r2SCAN run on Tm2Ru3Ge5 in Ibam finished: ρλ along the worst axis = 228 ×10⁻¹⁶ Ω m²
r2SCAN run on La3Mg2Pd4 in C2/m finished: ρλ along the worst axis = 27.2 ×10⁻¹⁶ Ω m²